First-principles data

Crystal, Space group, Case, Theory, Result
Ni2PdPt (11-20) surface, R3m, t_film = 4.0 Å, PBEsol, DOS near EF (about ±0.2 eV) 1.645 states/eV per atom; spin polarization near EF -70.06 %; maximum local spin moment 0.926 μ_B
TaGe (001) surface, P213, t_film = 5.1 Å, HSE12, DOS near EF (about ±0.2 eV) 0.357 states/eV per atom